Calculated properties

- SnSi$_{7}$ (space group Pm): GFN1-xTB (tight binding) volume 23.0 Å³/atom
- Sc$_{2}$InGaO$_{6}$ (space group P$\bar{6}$m2): RPBE calculated minimum direct energy gap 2.580 eV
- NbSiC$_{2}$ (space group P6$_{3}$mc): LDA (remark: without LO-TO splitting) highest-frequency Γ mode without LO–TO splitting 718 cm⁻¹
- Sr$_{2}$TiHfO$_{6}$ (space group Amm2): GGA-PBE (remark: doubtful) hole effective mass m$_{h}$* harmonically averaged over directions 1.393 mₑ
- Ga$_{3}$AlB$_{2}$N$_{6}$ (space group Cm): rev-vdW-DF2 (remark: doubtful) hole effective mass m$_{h}$* harmonically averaged over directions 0.721 mₑ
- Ca$_{2}$Sc$_{2}$CAs$_{2}$ (space group P$\bar{6}$m2): r²SCAN (remark: without LO-TO splitting) highest-frequency Γ mode without LO–TO splitting 388 cm⁻¹
- Ge$_{2}$Si (space group I$\bar{4}$m2), +2% biaxial strain in the (110) plane: PBE0@PBE calculated energy band gap 1.33 eV
- InAl$_{2}$P$_{3}$ (space group P3m1), on the lattice of InAl2As3: GGA-PBEsol B$_{0}$ 47 GPa
- Si$_{6}$GeC$_{5}$ (space group P31m), +1.5% uniaxial strain along [11-20]: r²SCAN average lateral strain -0.201 %
- In2AlN3 (space group P-3m1), +2.4% uniaxial strain along [11-20]: WC calculated minimum direct energy gap 0.793 eV
- RuFe$_{6}$ (space group C2/m), +3% uniaxial strain along [010]: PET-OMat-S (machine-learned potential) strain energy 6.698 meV per atom, σ$_{uniaxial}$ (tensile > 0) 6.022 GPa
- VPb$_{3}$ (space group Pm$\bar{3}$n): PW91 electronic DOS in a window of about ±0.2 eV centered on the Fermi energy 0.824 states/eV per atom, spin polarization P close to the Fermi level 23.60 %, largest on-site spin moment 2.656 μB
- La$_{2}$ScBiO$_{6}$ (space group Fm$\bar{3}$m): MACE-MPA-0 (machine-learned potential) volume 15.4 Å³/atom
- Li2TaNbO6 (space group R3), -1.6% uniaxial strain along [0001]: GGA-PBEsol calculated energy band gap 3.39 eV
- white tin (Sn), +2% biaxial strain in the (001) plane: GGA-PBEsol strain along the (001) plane normal -1.265 %
- MgCdZn2O4 (space group Amm2): HSE06@PBE calculated minimum direct energy gap 2.235 eV
- GeCSn6 (space group Cm): PET-OMat-S (machine-learned potential) G$_{H}$ 17.48 GPa, E$_{VRH}$ 46.00 GPa, Poisson's ratio from the Hill-averaged bulk and shear moduli 0.316, polycrystalline longitudinal sound velocity 3.391 km s⁻¹, v$_{t}$ (polycrystal) 1.760 km s⁻¹, Debye temperature from elastic wave velocities 190.2 K
- wurtzite SiC: GGA-PBE Debye temperature from elastic wave velocities 1143 K [experiment: SiC (3C, F-43m): Debye temperature = 1200 K]
- ZrMoPt$_{4}$Si$_{6}$ (space group Pm): PET-OMat-S (machine-learned potential) G$_{H}$ 72.28 GPa, E$_{VRH}$ 188.3 GPa
- Hf2Nb2CrN5 (space group R3m), -3% biaxial strain in the (0001) plane: GGA-PBEsol volume 10.1 Å³/atom
- BaSrTi2O6 (space group Cm), -0.5% uniaxial strain along [010]: SevenNet-0+D3(BJ) (machine-learned potential) strain energy 0.202 meV per atom, σ$_{uniaxial}$ (tensile > 0) -1.031 GPa
- Ga$_{2}$AlNAs$_{2}$ (space group Pm): r²SCAN average nearest-neighbor distance at the 4-coordinate N site 2.056 angstrom
- NaAgGeS$_{3}$ (space group P2$_{1}$): GGA-PBEsol (remark: doubtful: it includes the strain energy of another functional's geometry) formation energy -0.52 eV per atom
- Nb$_{2}$O$_{5}$ (space group P2/m): GGA-PBE formation energy -2.69 eV per atom [experiment: formation enthalpy = -1899.5 kJ/mol (α, 298 K)]